Computed values

According to DFT-r2SCAN, the (001) facet of Zr₆C₂N in P4₂/mnm (10.0 Å thick) has a surface energy per unit area of 2.59 J/m^2.